Computed values

crystal	case	functional	remark	ΔETS relative to the clean surface (gas-phase reference for both) [eV]
dissociation of adsorbed CH3OH to adsorbed CH3 and OH on the Ru(0001) surface with CH2CHCH2 preadsorbed at a coverage of 2.9 nm⁻²	surface cell area 1.02 nm²	optB88-vdW//rev-vdW-DF2	the same calculation in rev-vdW-DF2 missed its lab check on clean surfaces' barriers; the program warned about an electronic state; a lower path, on which other bonds change too, may exist; it binds differently on the clean surface	0.06